Calculated properties

Crystal, System, Method, Remark, Result
aluminum nitride, "arsenic on the nitrogen site, charge +2, spin 1, about Cs symmetry, nucleus: N with 4 Al at 1.85 to 1.91 Å, 3.13 Å from the atom with the most spin, mean of 2 alike", r2SCAN on HSE06 geometries, -, quadrupole coupling eQVzz/h of ¹⁴N -0.47 MHz; net spin on the atom (in its Voronoi cell) 0.101 electrons
gallium(III) nitride, "vacancy on the nitrogen sublattice, charge 0, spin 1/2, about Cs symmetry, nucleus: N with 4 Ga at 1.94 to 1.95 Å, 3.82 Å from the atom with the most spin, mean of 2 alike", hybrid DFT (HSE06), "the sign means little, as η is near 1", quadrupole coupling eQVzz/h of ¹⁴N 0.29 MHz; field-gradient asymmetry η 0.91
beta-silicon nitride, "interstitial titanium atom, charge +2, spin 1, about S6 symmetry, nucleus: N with 3 Si at 1.77 to 1.78 Å and 1 Ti at 2.39 Å, 2.39 Å from the atom with the most spin, mean of 6 alike", r2SCAN on HSE06 geometries, -, quadrupole coupling eQVzz/h of ¹⁴N -1.38 MHz; net spin on the atom (in its Voronoi cell) 0.011 electrons
sinoite (disilicon dinitride oxide), "boron on the silicon site, charge 0, spin 1/2, about C1 symmetry, nucleus: N with 1 B at 1.70 Å and 2 Si at 1.79 to 1.81 Å, with the most spin", r2SCAN on HSE06 geometries, -, quadrupole coupling eQVzz/h of ¹⁴N 3.22 MHz; net spin on the atom (in its Voronoi cell) 0.705 electrons